ilmenite-type MnNiO3 in R-3 by CHGNet 0.3.0 (machine-learned potential) → mean atomic volume 10.0 Å³/atom
OsB2 in P63/mmc by LDA → average DOS within approximately ±0.2 eV of the Fermi level 0.331 states/eV per atom
Au1 Ca1 Ge2 Li1 in No. 119 by SG4 → average DOS within approximately ±0.2 eV of the Fermi level 0.323 states/eV per atom
TaRu2 in P63/mmc by HISS+SOC → mean atomic volume 14.7 Å³/atom